formula & space group & system & theory & work function Φ [eV] \\
\hline
Zr$_8$Sn(101) & I4/mmm, no. 139 & outermost layer 3 Zr, subsurface 3 Zr & r²SCAN & 3.43 \\